Formula & System & Method & Remark & Median permeation barrier over 5 cells (highest point on the lowest-barrier path through the glass, relative to the free gas) [eV] & Activation energy for diffusion, from the most stable site to the top of the easiest path through the glass (median of 5 cells) [eV] \\
\hline
amorphous SiO2 of ordinary density, built by bond switching & one CO molecule & r2SCAN on r2SCAN+rVV10 geometries & not checked against measurements; the glass is a bond-switching model & 0.90 & 0.97 \\